Computed values

* Ga2LaMgNi2 [P-3m1]: PBEsol E_f -0.48 eV/atom
* Cd3S2Te4Zn3 [Pm]: PBEsol E_f -0.43 eV/atom
* YAg2In2 [I4/mmm]: HSE06 E_f -0.27 eV/atom
* Sr2AlTaO6 (strontium aluminum tantalate) [P4/mmm], P4/mmm configuration 2 prior to optimization: SevenNet-l3i5 (machine-learned potential) E_f -3.02 eV/atom